C on N's site with added H near the interface of Si3N4 on the polar faces of GaN, 6.0 Å inside GaN from interface 2, Si₃N₄/GaN on the (0001̄) N face | HISS (remark: one site in one model; not checked against measurements) | H binding energy Eb (free-atom reference, EF at the GaN VBM, positive = bound) 4.53 eV | energy gain on capture of a neutral H atom from vacuum (Fermi level at the centre of the GaN gap, positive if exothermic) 2.51 eV | energy gain on capture of a neutral H atom from vacuum (Fermi level at the GaN conduction-band minimum, positive if exothermic) 0.48 eV
clean Rh(111), ordered monolayer of the phosphonic acid C8H19O3P (R-PO(OH)2 → RPO3* + H2, R = octyl), molecular coverage 4.02 nm⁻², 1 per periodic cell | rev-vdW-DF2 (remark: not checked against measurements) | monolayer formation energy per molecule from the uncoated substrate and the vapor (negative values favorable) -1.40 eV | monolayer formation energy per unit area from the uncoated surface and the gas (negative if favourable) -5.6 eV/nm² | WF of the uncoated surface 5.46 eV
bare Cu(111), O atom (in C4O4W; bonded to C; one of 4 alike) of the adsorbed product of the step W(CO)5* → W(CO)4* + CO* (earlier: W(CO)6 dissociates at its bond to CO), coverage 1.14 per nm² | PBEsol ΔSCF on r2SCAN+rVV10 geometries (remark: its lab check passed, but had no case like this; the product may have lower forms) | O 1s core-level binding energy relative to EF (calibrated against one experimental peak) 531.62 eV
bare Co(0001), surface Co atom (bonded to 9 Co, and to Cl and Al of the adsorbate; level with the adsorbate-free surface's top heavy atom) beside intact adsorbed AlMe2Cl, coverage 1.19 per nm² | r2SCAN ΔSCF on r2SCAN+rVV10 geometries (remark: its lab check passed, but had no case like this; partly dissociated, with a bond stretched by over 18%; its calibration, in a metal, may not carry over; at best metastable, as a reacted form is lower; about the mean of a spin-split line) | Co 2p3/2 core-level binding energy relative to EF (calibrated against one experimental peak) 778.30 eV
Sr-doped monoclinic ZrO₂ (P21/c) with 3.12% of cation sites doped, charge-compensating O vacancies on 1.56% of O sites and uncompensated O vacancies on a further 1.56%, stress-free, Zr₃₁SrO₆₂ SQS supercell, one configuration | PBEsol (remark: not checked against measurements) | shortest pseudocubic lattice parameter 5.131 angstrom | intermediate pseudocubic lattice parameter 5.222 angstrom | longest edge of the pseudocubic cell 5.294 angstrom
otherwise H-terminated Si(001)-(2×1), reaction GeCl3* + H* → GeCl2* + HCl(g) (elimination from an adsorbed fragment; the group's Cl leaves with the other site's H) at the two atoms of one dimer (Si-GeCl3 and Si-H), simulation cell of area 2.36 nm² | HSE06-D3(BJ)//r2SCAN+rVV10 with a CCSD(T) cluster correction (remark: not checked against measurements; the path ends above the lowest product, and the step's own rise may be far lower; the path's product lies well above the lowest; the saddle may be that of another motion) | overall Ea (max. rise from any state to a later state, incl. desorption) 3.25 eV
HCHO on Cl/Ir(111) at an Cl precoverage of 7.8 atoms/nm², A = 1.03 nm² | rev-vdW-DF2 (remark: this method missed its lab check on clean surfaces; the layer rearranges into a higher form than its reference, and a lower one may exist; an adsorbed state may be short-lived; the search may have missed a lower arrangement of the layer) | E_ads (negative if bound) -0.36 eV | ΔE_ads relative to the clean surface (positive = weaker adsorption) 0.72 eV
cubic AlNi₃ (space group Pm3̄m, cubic), S trapped at a vacancy of Al, S coordinated by 12 Ni | r2SCAN (remark: not checked against measurements; run without spin, though r2SCAN would give the crystal moments) | binding energy Eb between the vacancy and the S interstitial (zero-point vibrations omitted, positive if binding is favourable) 2.99 eV | interstitial S–vacancy binding energy including zero-point energy (positive = attractive) 3.05 eV